Calculated properties

orthorhombic MgTe$_{2}$ (Pnnm, No. 58) was studied in GGA-PBEsol, where its shear modulus (Hill average) equals 15.42 GPa, its Young's modulus (Hill average) equals 41.10 GPa, its Poisson's ratio (Hill average) equals 0.332, its longitudinal speed of sound in a polycrystal equals 3.429 km/s and its transverse speed of sound in a polycrystal equals 1.718 km/s.
orthorhombic NiIrTa (Imm2, No. 44) was studied in SevenNet-0 (machine-learned potential) (remark: doubtful: it relaxed to a cell whose proportions differ from the given one's by over 8%), where its shear modulus (Hill average) equals 24.62 GPa, its Young's modulus (Hill average) equals 71.08 GPa, its Poisson's ratio (Hill average) equals 0.444, its longitudinal speed of sound in a polycrystal equals 3.816 km/s, its transverse speed of sound in a polycrystal equals 1.215 km/s and its elastic Debye temperature equals 169.6 K.
orthorhombic In$_{5}$P$_{4}$As (Imm2, No. 44) was studied in GFN1-xTB (tight binding), where its shear modulus (Hill average) equals 23.24 GPa, its Young's modulus (Hill average) equals 62.25 GPa, its Poisson's ratio (Hill average) equals 0.339, its Vickers hardness (empirical estimate) equals 3.510 GPa, its longitudinal speed of sound in a polycrystal equals 4.471 km/s and its transverse speed of sound in a polycrystal equals 2.206 km/s.
Within MACE-MPA-0 (machine-learned potential), trigonal PbAlO$_{3}$ (P$\bar{3}$1m, No. 162) is found to have a shear modulus (Hill average) of 18.41 GPa, a Young's modulus (Hill average) of 45.47 GPa, an elastic constant C11 of 139.5 GPa, an elastic constant C12 of 36.68 GPa, an elastic constant C13 of 0.32 GPa and an elastic constant C33 of 19.06 GPa.
tetragonal SnCdSb$_{2}$ (I$\bar{4}$2d, No. 122) was studied in GGA-PBEsol, where its shear modulus (Hill average) equals 18.63 GPa, its Young's modulus (Hill average) equals 48.83 GPa, its elastic constant C11 equals 59.22 GPa, its elastic constant C12 equals 35.05 GPa, its elastic constant C13 equals 34.85 GPa and its elastic constant C33 equals 59.21 GPa.
trigonal RbGeAs (P3m1, No. 156) was studied in PET-OMat-S (machine-learned potential), where its shear modulus (Hill average) equals 16.11 GPa, its Young's modulus (Hill average) equals 40.90 GPa, its elastic constant C11 equals 56.08 GPa, its elastic constant C12 equals 18.07 GPa, its elastic constant C13 equals 16.94 GPa and its elastic constant C33 equals 49.99 GPa.
Within MACE-MPA-0 (machine-learned potential), trigonal Ga$_{2}$Cu$_{2}$SrBa (P$\bar{3}$m1, No. 164) is found to have a shear modulus (Hill average) of 15.48 GPa, a Young's modulus (Hill average) of 40.73 GPa, an elastic constant C11 of 61.04 GPa, an elastic constant C12 of 35.26 GPa, an elastic constant C13 of 26.86 GPa and an elastic constant C33 of 42.02 GPa.
tetragonal Al$_{2}$RuW (P4/mmm, No. 123) was studied in PET-OMat-S (machine-learned potential), where its shear modulus (Hill average) equals 44.49 GPa, its Young's modulus (Hill average) equals 123.5 GPa, its elastic constant C11 equals 251.9 GPa, its elastic constant C12 equals 170.4 GPa, its elastic constant C13 equals 148.5 GPa and its elastic constant C33 equals 226.4 GPa.
monoclinic Sn$_{2}$PbCaTe$_{4}$ (P2/m, No. 10) was studied in GGA-PBEsol, where its shear modulus (Hill average) equals 25.51 GPa, its Young's modulus (Hill average) equals 64.29 GPa, its Poisson's ratio (Hill average) equals 0.260, its longitudinal speed of sound in a polycrystal equals 3.491 km/s and its transverse speed of sound in a polycrystal equals 1.988 km/s.
triclinic SnPt$_{10}$Ge (P$\bar{1}$, No. 2) was studied in MACE-MPA-0 (machine-learned potential), where its shear modulus (Hill average) equals 36.16 GPa, its Young's modulus (Hill average) equals 102.6 GPa, its Poisson's ratio (Hill average) equals 0.419, its longitudinal speed of sound in a polycrystal equals 3.742 km/s, its transverse speed of sound in a polycrystal equals 1.398 km/s and its elastic Debye temperature equals 187.4 K.
trigonal Ga$_{3}$InP$_{3}$Sb (P3m1, No. 156) was studied in PET-MAD-S 1.6 (machine-learned potential), where its shear modulus (Hill average) equals 36.98 GPa, its Young's modulus (Hill average) equals 93.45 GPa, its elastic constant C11 equals 115.6 GPa, its elastic constant C12 equals 45.09 GPa, its elastic constant C13 equals 30.84 GPa and its elastic constant C33 equals 149.3 GPa.
Within PET-OMat-S (machine-learned potential), tetragonal Si$_{3}$Ni$_{2}$ (I4/mmm, No. 139) is found to have a shear modulus (Hill average) of 30.23 GPa, a Young's modulus (Hill average) of 84.58 GPa, a Poisson's ratio (Hill average) of 0.399, a longitudinal speed of sound in a polycrystal of 5.753 km/s, a transverse speed of sound in a polycrystal of 2.357 km/s and an elastic Debye temperature of 344.0 K.
Within GGA-PBEsol, orthorhombic Cd$_{2}$HgS$_{2}$Se (Imm2, No. 44) is found to have a shear modulus (Hill average) of 16.09 GPa, a Young's modulus (Hill average) of 44.18 GPa, a Poisson's ratio (Hill average) of 0.373, a longitudinal speed of sound in a polycrystal of 3.631 km/s and a transverse speed of sound in a polycrystal of 1.635 km/s.
BiAl₂NaO₆ (R3, no. 146) was studied in MACE-MPA-0 (machine-learned potential), where its shear modulus (Hill average) equals 76.73 GPa, its Young's modulus (Hill average) equals 195.7 GPa, its elastic constant C11 equals 291.4 GPa, its elastic constant C12 equals 126.6 GPa, its elastic constant C13 equals 75.38 GPa and its elastic constant C33 equals 205.8 GPa.
tetragonal Cr$_{3}$V$_{2}$ (I4/mmm, No. 139) was studied in MACE-MPA-0 (machine-learned potential), where its shear modulus (Hill average) equals 96.79 GPa, its Young's modulus (Hill average) equals 256.3 GPa, its elastic constant C11 equals 463.7 GPa, its elastic constant C12 equals 135.9 GPa, its elastic constant C13 equals 138.2 GPa and its elastic constant C33 equals 435.1 GPa.
monoclinic Ta$_{3}$Nb$_{2}$ (C2/m, No. 12) was studied in PET-OMat-S (machine-learned potential), where its shear modulus (Hill average) equals 25.80 GPa, its Young's modulus (Hill average) equals 73.83 GPa, its Poisson's ratio (Hill average) equals 0.431, its longitudinal speed of sound in a polycrystal equals 4.005 km/s, its transverse speed of sound in a polycrystal equals 1.397 km/s and its elastic Debye temperature equals 179.4 K.
trigonal Zn$_{3}$HgSe$_{3}$Te (P3m1, No. 156) was studied in PET-OMat-S (machine-learned potential), where its shear modulus (Hill average) equals 19.10 GPa, its Young's modulus (Hill average) equals 50.40 GPa, its elastic constant C11 equals 67.67 GPa, its elastic constant C12 equals 33.73 GPa, its elastic constant C13 equals 31.04 GPa and its elastic constant C33 equals 95.48 GPa.
orthorhombic GePtO$_{4}$ (Cmmm, No. 65) was studied in MACE-MPA-0 (machine-learned potential), where its shear modulus (Hill average) equals 77.92 GPa, its Young's modulus (Hill average) equals 203.9 GPa, its Poisson's ratio (Hill average) equals 0.308, its longitudinal speed of sound in a polycrystal equals 5.718 km/s, its transverse speed of sound in a polycrystal equals 3.010 km/s and its elastic Debye temperature equals 455.1 K.
Within PET-OMAD-S (machine-learned potential), hexagonal MgCaSi (P6$_{3}$mc, No. 186) is found to have a shear modulus (Hill average) of 38.66 GPa, a Young's modulus (Hill average) of 90.91 GPa, an elastic constant C11 of 110.1 GPa, an elastic constant C12 of 38.02 GPa, an elastic constant C13 of 20.25 GPa and an elastic constant C33 of 64.19 GPa.
HP3-SiS$_{2}$ was studied in r2SCAN meta-GGA, where its shear modulus (Hill average) equals 22.15 GPa, its Young's modulus (Hill average) equals 53.46 GPa, its elastic constant C11 equals 59.79 GPa, its elastic constant C12 equals -2.35 GPa, its elastic constant C13 equals 29.65 GPa and its elastic constant C33 equals 55.83 GPa.
Within GGA-PBEsol, wurtzite BP (P6$_{3}$mc, No. 186) is found to have a shear modulus (Hill average) of 163.7 GPa, a Young's modulus (Hill average) of 371.6 GPa, an elastic constant C11 of 412.5 GPa, an elastic constant C12 of 63.37 GPa, an elastic constant C13 of 28.32 GPa and an elastic constant C33 of 464.3 GPa. Experimentally, BP (F-43m) has a shear modulus of 136 GPa and a Young's modulus of 324 GPa.
Within MACE-MPA-0 (machine-learned potential), cubic ZnLu$_{2}$Mg (Fm$\bar{3}$m, No. 225) is found to have a shear modulus (Hill average) of 28.04 GPa, a Young's modulus (Hill average) of 70.63 GPa, an elastic constant C11 of 70.25 GPa, an elastic constant C12 of 38.28 GPa, an elastic constant C44 of 40.84 GPa and a Poisson's ratio (Hill average) of 0.260.
Within PET-MAD-S 1.6 (machine-learned potential), orthorhombic Cd$_{3}$PbSe$_{2}$Te$_{2}$ (Amm2, No. 38) is found to have a shear modulus (Hill average) of 12.95 GPa, a Young's modulus (Hill average) of 34.55 GPa, a Poisson's ratio (Hill average) of 0.334, a longitudinal speed of sound in a polycrystal of 2.921 km/s, a transverse speed of sound in a polycrystal of 1.459 km/s and an elastic Debye temperature of 152.5 K.
Na2AcBiSe4 (P2/m) was studied in MACE-MPA-0 (machine-learned potential), where its shear modulus (Hill average) equals 17.73 GPa, its Young's modulus (Hill average) equals 44.78 GPa, its Poisson's ratio (Hill average) equals 0.263, its longitudinal speed of sound in a polycrystal equals 3.124 km/s, its transverse speed of sound in a polycrystal equals 1.772 km/s and its elastic Debye temperature equals 190.2 K.
Within SevenNet-0 (machine-learned potential), trigonal HfMnN$_{2}$ (P3m1, No. 156) is found to have a shear modulus (Hill average) of 59.92 GPa, a Young's modulus (Hill average) of 160.9 GPa, an elastic constant C11 of 267.6 GPa, an elastic constant C12 of 125.8 GPa, an elastic constant C13 of 120.1 GPa and an elastic constant C33 of 264.4 GPa.
Na2LiTlI4 (Cmmm) was studied in PET-MAD-S 1.6+D3(BJ) (machine-learned potential), where its shear modulus (Hill average) equals 9.33 GPa, its Young's modulus (Hill average) equals 24.09 GPa, its highest zone-centre vibration of the computed cell equals 204.3 cm⁻¹, its Poisson's ratio (Hill average) equals 0.291, its longitudinal speed of sound in a polycrystal equals 2.565 km/s and its transverse speed of sound in a polycrystal equals 1.391 km/s.
tetragonal AlInBeS$_{4}$ (I$\bar{4}$, No. 82) was studied in MACE-MPA-0 (machine-learned potential), where its shear modulus (Hill average) equals 26.05 GPa, its Young's modulus (Hill average) equals 66.93 GPa, its elastic constant C11 equals 72.66 GPa, its elastic constant C12 equals 37.99 GPa, its elastic constant C13 equals 43.23 GPa and its elastic constant C33 equals 72.24 GPa.
monoclinic HfNb$_{5}$ (C2/m, No. 12) was studied in PET-OMAD-S (machine-learned potential), where its shear modulus (Hill average) equals 16.63 GPa, its Young's modulus (Hill average) equals 47.90 GPa, its Poisson's ratio (Hill average) equals 0.440, its longitudinal speed of sound in a polycrystal equals 3.969 km/s, its transverse speed of sound in a polycrystal equals 1.301 km/s and its elastic Debye temperature equals 167.8 K.
Within SevenNet-l3i5 (machine-learned potential), Ba2SrCaS4 (Cmmm) is found to have a shear modulus (Hill average) of 23.03 GPa, a Young's modulus (Hill average) of 59.19 GPa, a highest zone-centre vibration of the computed cell of 246.8 cm⁻¹, an energy of mixing from Sr3CaS4 and Ba3CaS4 in the Cmmm structure of 41.56 meV/atom, a Poisson's ratio (Hill average) of 0.285 and a longitudinal speed of sound in a polycrystal of 4.577 km/s.
Within PET-OMAD-S+D3(BJ) (machine-learned potential), Al4As2PSb (I-4) is found to have a shear modulus (Hill average) of 35.49 GPa, a Young's modulus (Hill average) of 91.25 GPa, an elastic constant C11 of 102.6 GPa, an elastic constant C12 of 55.33 GPa, an elastic constant C13 of 55.40 GPa and an elastic constant C33 of 101.0 GPa.
orthorhombic VScO$_{4}$ (Cmcm, No. 63) was studied in SevenNet-0+D3(BJ) (machine-learned potential), where its shear modulus (Hill average) equals 40.69 GPa, its Young's modulus (Hill average) equals 104.7 GPa, its Poisson's ratio (Hill average) equals 0.287, its longitudinal speed of sound in a polycrystal equals 6.356 km/s, its transverse speed of sound in a polycrystal equals 3.475 km/s and its elastic Debye temperature equals 489.0 K.
trigonal Zr$_{3}$Ta$_{3}$CN$_{2}$ (P3m1, No. 156) was studied in PET-OMAD-S (machine-learned potential), where its shear modulus (Hill average) equals 84.08 GPa, its Young's modulus (Hill average) equals 219.9 GPa, its elastic constant C11 equals 340.4 GPa, its elastic constant C12 equals 103.0 GPa, its elastic constant C13 equals 122.1 GPa and its elastic constant C33 equals 337.1 GPa.